Crystal & Symmetry & Theory & Electron band mass [m0] \\
\hline
GeHgO₆Te & P312, no. 149 & PBEsol & 0.19 \\